DFT results

| formula | symmetry | functional | result | measured |
|---|---|---|---|---|
| trigonal ordered K₀.₅Li₀.₅CdAs | P3̄m1 | DFT-r2SCAN | density 4.81 g/cm3; cohesion energy 2.23 eV per atom | - |
| hexagonal BaPd₃Be₂ | P6/mmm | DFT-r2SCAN | density 8.01 g/cm3; cohesion energy 4.19 eV per atom; density of states at the Fermi level 0.317 per eV per atom | - |
| tetragonal Li₂CaSiO₄ | I4̄2m | DFT-r2SCAN | density 2.97 g/cm3; energy above the convex hull of competing phases -19 meV/atom; cohesion energy 5.57 eV per atom | - |
| hexagonal TmZn₅ | P6/mmm | DFT-r2SCAN | density 8.48 g/cm3; energy above the convex hull of competing phases 3 meV/atom; density of states at the Fermi level 0.28 per eV per atom | - |
| La3ThSb2 | P-4m2 | DFT-r2SCAN | density 7.48 g/cm3; cohesion energy 4.75 eV per atom; density of states at the Fermi level 0.885 per eV per atom | - |
| orthorhombic PtCuB | Fdd2 | DFT-r2SCAN | density 12.32 g/cm3; cohesion energy 5.32 eV per atom; density of states at the Fermi level 0.287 per eV per atom | - |
| CeNH | P4/nmm | DFT-r2SCAN | density 5.99 g/cm3; energy above the convex hull of competing phases 33 meV/atom; cohesion energy 4.86 eV per atom | - |
| orthorhombic ReAlSi | Pnma | DFT-r2SCAN | density 9.93 g/cm3; energy above the convex hull of competing phases 45 meV/atom; cohesion energy 5.75 eV per atom | - |
| SrO2 | I4/mmm | r²SCAN+rVV10 | density 4.83 g/cm3; cohesion energy 4.71 eV per atom | density = 4.78 g/cm³ |
| τ-MnAl | P4/mmm | DFT-r2SCAN | density 4.90 g/cm3; energy above the convex hull of competing phases -66 meV/atom; cohesion energy 3.73 eV per atom; density of states at the Fermi level 0.36 per eV per atom | MnAl (τ (L1_0), P4/mmm): density = 5.2 g/cm³ |
| monoclinic CaIn₂Pb₂ | C2/m | DFT-r2SCAN | density 7.95 g/cm3; cohesion energy 2.77 eV per atom; density of states at the Fermi level 0.423 per eV per atom | - |
| pyrargyrite (Ag₃SbS₃) | R3c | DFT-r2SCAN | density 5.63 g/cm3; energy above the convex hull of competing phases 9 meV/atom; cohesion energy 3.07 eV per atom | density = 5.85 g/cm³ |
| orthorhombic LaZr₂Si₂ | Cmmm | DFT-r2SCAN | density 5.60 g/cm3; energy above the convex hull of competing phases 250 meV/atom; cohesion energy 5.54 eV per atom; density of states at the Fermi level 0.83 per eV per atom | - |
| orthorhombic NaMg₂Se₂Cl | Cmc2₁ | DFT-r2SCAN | density 2.76 g/cm3; energy above the convex hull of competing phases 46 meV/atom; cohesion energy 3.44 eV per atom | - |
| triclinic NaNbBr₂Cl₆ | P1̄ | optB86b-vdW | density 2.84 g/cm3; energy above the convex hull of competing phases 47 meV/atom | - |
| tetragonal Th₂Au₂Cd | P4/mbm | DFT-r2SCAN | density 12.61 g/cm3; energy above the convex hull of competing phases -27 meV/atom; cohesion energy 4.58 eV per atom; density of states at the Fermi level 0.67 per eV per atom | - |
| orthorhombic BiMoSbO₆ | Pca2₁ | DFT-r2SCAN | density 6.89 g/cm3; energy above the convex hull of competing phases 10 meV/atom; cohesion energy 4.78 eV per atom | - |
| hexagonal Sn₂MoS₂ | P6̄m2 | r²SCAN+rVV10 | density 6.08 g/cm3; energy above the convex hull of competing phases 62 meV/atom; cohesion energy 4.35 eV per atom; density of states at the Fermi level 0.23 per eV per atom | - |
| tetragonal Ba₆Pb₂Bi | I4mm | DFT-r2SCAN | density 5.56 g/cm3; energy above the convex hull of competing phases 80 meV/atom; cohesion energy 2.99 eV per atom; density of states at the Fermi level 0.16 per eV per atom | - |
| hexagonal Sr₂Mg₂CuP₃ | P6₃/mmc | DFT-r2SCAN | density 3.56 g/cm3; energy above the convex hull of competing phases 10 meV/atom; cohesion energy 3.70 eV per atom | - |
| Sr2Se | P4/nmm | DFT-PBE | density 3.52 g/cm3; energy above the convex hull of competing phases 72 meV/atom; cohesion energy 3.26 eV per atom; density of states at the Fermi level 0.52 per eV per atom | - |
| CaNb2O6 | Pbcn | DFT-r2SCAN | density 4.72 g/cm3; energy above the convex hull of competing phases -34 meV/atom; cohesion energy 6.68 eV per atom | density = 4.72 g/cm³ |
| cubic Na₆H₂TeS | Fm3̄m | DFT-r2SCAN | density 2.61 g/cm3; energy above the convex hull of competing phases 48 meV/atom; cohesion energy 2.43 eV per atom | - |
| orthorhombic Li₂Pt₂B | Pbam | DFT-r2SCAN | density 10.19 g/cm3; energy above the convex hull of competing phases -81 meV/atom; cohesion energy 4.77 eV per atom; density of states at the Fermi level 0.18 per eV per atom | - |